When Mg₂TeSe (R3m) is calculated with r2SCAN+rVV10 and r2SCAN (remark: signs depend on the cell's orientation), the piezoelectric stress constant (e15) is -0.10 C/m2, the piezoelectric stress constant (e22) is -0.14 C/m2, the piezoelectric stress constant (e31) is -0.09 C/m2 and the piezoelectric stress constant (e33) is 0.25 C/m2.
We ran r2SCAN on Al₇InN₈ (Cm) (remark: signs depend on the cell's orientation) and found that its piezoelectric stress constant (e31) is 0.00 C/m2, its piezoelectric stress constant (e32) is 0.15 C/m2, its piezoelectric stress constant (e33) is -0.12 C/m2 and its piezoelectric stress constant (e35) is -0.33 C/m2.
We ran r2SCAN+rVV10 and r2SCAN on AsTeS₂ (P1) (remark: signs depend on the cell's orientation) and found that its piezoelectric stress constant (e21) is 0.05 C/m2, its piezoelectric stress constant (e22) is 0.01 C/m2, its piezoelectric stress constant (e23) is 0.29 C/m2, its piezoelectric stress constant (e24) is 0.14 C/m2, its piezoelectric stress constant (e25) is 0.09 C/m2 and its piezoelectric stress constant (e26) is 0.00 C/m2.
We ran r2SCAN on Y11Nb3O24 (P1) (remark: signs depend on the cell's orientation) and found that its piezoelectric stress constant (e21) is 0.21 C/m2, its piezoelectric stress constant (e22) is 0.34 C/m2, its piezoelectric stress constant (e23) is 0.71 C/m2, its piezoelectric stress constant (e24) is -0.04 C/m2, its piezoelectric stress constant (e25) is -0.25 C/m2 and its piezoelectric stress constant (e26) is -0.34 C/m2.